First-principles data

## Ti$_{5}$TaC$_{4}$(20$\bar{1}$) surface in C2/m, terminated by a half layer of Ti, with Ti and 2 C beneath
r2SCAN results
workfunction: 3.65 eV

## Ca4AsPO in I4mm, Co on Ca's site, site 4b at 0 0.5 0.17, in the growth that favours it most
r2SCAN with HSE06 band edges results
remark: further charges may be stable
defect formation energy at the valence band maximum (q = +2): 2.56 eV
defect formation energy at the valence band maximum (q = +1): 2.39 eV
defect formation energy at the valence band maximum (q = 0): 2.16 eV
defect formation energy at the valence band maximum (q = -1): 3.14 eV
defect formation energy at the valence band maximum (q = -2): 5.58 eV
defect formation energy at the valence band maximum (q = -3): 8.08 eV